Calculated properties

At the LAK on r2SCAN geometries level, an O atom (bonded to 1 In and 2 Ga at 1.83 to 2.18 Å) in amorphous In-Ga-Zn oxide (In:Ga:Zn = 1:4:1) (defect-free, quenched sample 6) (remark: such values missed their lab check; a learned potential made the glass) shows a ¹⁷O quadrupolar coupling constant C_Q of -4.62 MHz.

According to r2SCAN+rVV10, polar orthorhombic (Pca21) Hf0.5Zr0.5O2 ((101) film at +1% biaxial strain, one quasi-random Hf16Zr16O64 cell, uniform polarization reversal through the tetragonal structure) has a V/N_cation at the transition state of 33.69 Å³ and a calculated band-gap energy (at the transition state) of 4.8 eV.

At the DFT (r2SCAN) level, an O atom (bonded to 4 Zn; 3.33 Å from the defect) at an O vacancy (charge +2; the missing O was bonded to 4 Zn; nearest metals Zn at 2.0 Å, Zn at 2.1 Å, Zn at 2.3 Å, Zn at 2.5 Å and Zn at 3.3 Å) in amorphous InZnO_x (In/Zn = 1/5) (remark: not checked against measurements; a learned potential made the glass; includes a lasting rearrangement of the glass; without the cell's charged background, about 0.2 eV higher per unit of positive charge; with the core hole its sign may differ) shows an initial-state O 1s core-level shift (CLS) from the mean O binding energy in the defect-free film of 0.41 eV and an O 1s BE shift (initial state only, same atom, defective minus pristine) of 0.25 eV.

At the rev-vdW-DF2 level, Mo((CH3)3CN)2(N(CH3)2)2 adsorbed on Mo(110) precovered with 14.3 Al per nm² (cell cross-section 1.75 nm^2) (remark: this method missed its lab check on clean surfaces) shows an adsorbate binding energy (negative = attractive) of -2.08 eV and an E_ads − E_ads(clean surface), positive if weaker of 2.61 eV.

According to DFT (r2SCAN), an In atom (neighbours O at 2.08, 2.11, 2.14, 2.20 and 2.32 Å; nearest metal Zn at 2.76 Å; 3.59 Å from the defect) at an O vacancy with one H 3.9 Å away (charge 0; as H on metal; the missing O was bonded to 1 In, 2 Ga and 1 Zn; the metals nearest to the vacant site are In at 2.0 Å, Zn at 2.3 Å, Zn at 2.4 Å, In at 2.6 Å and Zn at 3.5 Å) in InGaZnO₄ (amorphous, low density, 5.24 g/cm³) (remark: a learned potential made the glass; it may ionize in a larger cell; this form is never the stable one in HSE06) has an atomic s spin population ρs in the PAW sphere of 0.010 electrons, a l = 1 projected spin population in the atom's PAW augmentation sphere of 0.001 electrons and a d-projected spin population within the atomic PAW sphere of 0.000 electrons.

At the HSE06 on r2SCAN geometries level, a Zn atom (neighbours O at 1.94, 2.00 and 2.01 Å; H at 1.73 Å; nearest metal Zn at 2.99 Å; 1.73 Å from the defect) at an O vacancy holding two H (charge 0; as two H on metals; the missing O was bonded to 4 Zn; nearest metals Zn at 1.9 Å, Zn at 1.9 Å, Zn at 1.9 Å, Zn at 2.2 Å and Ga at 3.5 Å) in amorphous indium gallium zinc oxide with an atomic ratio of In:Ga:Zn = 5:1:6 (remark: such values missed their lab check; a learned potential made the glass) shows a ⁶⁷Zn C_Q of -13.4 MHz and an asymmetry parameter of the nuclear quadrupole interaction of 0.35.

At the DD-RSH-CAM level, the aluminum interstitial (Alᵢ) in As₂Se₃ (No. 12) (remark: a lower state may be missing; this method missed its lab check) shows a q_min (lowest stable charge state) of 0.00 e.

At the harmonic transition-state theory on RPBE//rev-vdW-DF2 level, the elementary step SiH₄* → SiH₃* + H* on O-covered Ru(101̄5) with 8.9 preadsorbed O atoms per nm² (cell cross-section 1.35 nm^2) (remark: the layer rearranges into a higher form than its reference, and a lower one may exist; the search may have missed a lower arrangement of the layer; the saddle is mainly another motion than the bond's breaking) shows a common logarithm of the rate constant of the back reaction in s⁻¹ per site, at 300 °C and unit coverages of 7.0 and a base-10 logarithm of the reaction probability per incident gas molecule at 300 °C, if not blocked by the layer of -1.2.